DFT results

DFT-r2SCAN predicts that Zr2Si2TeSe (space group P4mm) has an elastic stiffness constant C44 of 38.18 GPa, a ν_H of 0.150, a longitudinal sound speed in the polycrystalline material of 4.178 km s⁻¹, an isotropic aggregate V_S of 2.681 km s⁻¹ and a Debye temperature from elastic constants of 317.2 K.
MACE-MPA-0+D3(BJ) (machine-learned potential) gives rhombohedral ScSiSe3 (space group R-3) an elastic stiffness constant C44 of 15.80 GPa and a ν_H of 0.220.
PET-OMat-S (machine-learned potential) gives tetragonal Ti3WIr2 (space group P4/mmm) an elastic stiffness constant C44 of 92.20 GPa and a ν_H of 0.391.
PET-OMAD-S (machine-learned potential) gives rhombohedral Ga3Al2N2As3 (space group R3m) an elastic stiffness constant C44 of 36.63 GPa, a ν_H of 0.325, an empirical-model Hv of 5.421 GPa, a longitudinal sound speed in the polycrystalline material of 5.338 km s⁻¹, an isotropic aggregate V_S of 2.717 km s⁻¹ and a Debye temperature from elastic constants of 348.4 K.
PET-OMat-S (machine-learned potential) gives TiTaNb2C3 (space group R3m) an elastic stiffness constant C44 of 67.86 GPa, a ν_H of 0.310, a longitudinal sound speed in the polycrystalline material of 6.514 km s⁻¹, an isotropic aggregate V_S of 3.420 km s⁻¹ and a Debye temperature from elastic constants of 493.2 K.
MACE-MPA-0+D3(BJ) (machine-learned potential) predicts that rhombohedral Sn3PtS8 (space group R-3m) has an elastic stiffness constant C44 of 9.81 GPa and a ν_H of 0.268.
MACE-MPA-0 (machine-learned potential) gives Ba5Sr2Au2 (space group P-3m1) an elastic stiffness constant C44 of 6.03 GPa, a ν_H of 0.285, a longitudinal sound speed in the polycrystalline material of 1.903 km s⁻¹, an isotropic aggregate V_S of 1.043 km s⁻¹ and a Debye temperature from elastic constants of 92.67 K.
MACE-MPA-0 (machine-learned potential) predicts that Nb4Mo (space group I4/m) has an elastic stiffness constant C44 of 0.90 GPa, a ν_H of 0.447, a longitudinal sound speed in the polycrystalline material of 4.979 km s⁻¹, an isotropic aggregate V_S of 1.542 km s⁻¹ and a Debye temperature from elastic constants of 201.0 K.
MACE-MPA-0 (machine-learned potential) predicts that tetragonal Ta2V (space group P4/mmm) has an elastic stiffness constant C44 of 27.68 GPa, a ν_H of 0.406, a longitudinal sound speed in the polycrystalline material of 4.159 km s⁻¹, an isotropic aggregate V_S of 1.655 km s⁻¹ and a Debye temperature from elastic constants of 218.8 K.
PET-OMat-S (machine-learned potential) predicts that rhombohedral VRuTe3 (space group R-3) has an elastic stiffness constant C44 of 51.08 GPa, a highest phonon frequency at q = 0 for the cell used in the calculation of 206.0 cm-1, a ν_H of 0.294, a longitudinal sound speed in the polycrystalline material of 3.666 km s⁻¹, an isotropic aggregate V_S of 1.982 km s⁻¹ and a Debye temperature from elastic constants of 230.1 K.
PET-OMAD-S (machine-learned potential) predicts that hexagonal BaSrMg12Zn8 (space group P-6m2) has an elastic stiffness constant C44 of 29.36 GPa, a highest phonon frequency at q = 0 for the cell used in the calculation of 265.3 cm-1, a BaMg6Zn4–SrMg6Zn4 mixing energy (P-6m2 endmembers as reference) of -0.150 meV/atom, a ν_H of 0.233, a longitudinal sound speed in the polycrystalline material of 4.466 km s⁻¹ and an isotropic aggregate V_S of 2.636 km s⁻¹.
DFT-r2SCAN gives hexagonal CaPt3Al2 (space group P6/mmm) an elastic stiffness constant C44 of 70.97 GPa, a ν_H of 0.275, a longitudinal sound speed in the polycrystalline material of 4.852 km s⁻¹, an isotropic aggregate V_S of 2.702 km s⁻¹ and a Debye temperature from elastic constants of 344.3 K.
SevenNet-l3i5 (machine-learned potential) predicts that tetragonal Sc3PdGa2 (space group P4/mmm) has an elastic stiffness constant C44 of 19.43 GPa, a ν_H of 0.426, a longitudinal sound speed in the polycrystalline material of 4.138 km s⁻¹, an isotropic aggregate V_S of 1.488 km s⁻¹ and a Debye temperature from elastic constants of 189.3 K.
PET-MAD-S 1.6 (machine-learned potential) gives rhombohedral InGa3N2Sb2 (space group R3m) an elastic stiffness constant C44 of 27.57 GPa, a ν_H of 0.358, a longitudinal sound speed in the polycrystalline material of 4.115 km s⁻¹, an isotropic aggregate V_S of 1.935 km s⁻¹ and a Debye temperature from elastic constants of 237.0 K.
SevenNet-0 (machine-learned potential) gives hexagonal ScNi6Si6 (space group P6/mmm) an elastic stiffness constant C44 of 54.35 GPa and a ν_H of 0.339.
DFT-PBEsol gives Na2RaSnSe4 (space group I-42m) an elastic stiffness constant C44 of 10.54 GPa, a highest phonon frequency at q = 0 for the cell used in the calculation of 228.5 cm-1, a ν_H of 0.338, a longitudinal sound speed in the polycrystalline material of 2.905 km s⁻¹, an isotropic aggregate V_S of 1.438 km s⁻¹ and a Debye temperature from elastic constants of 154.4 K.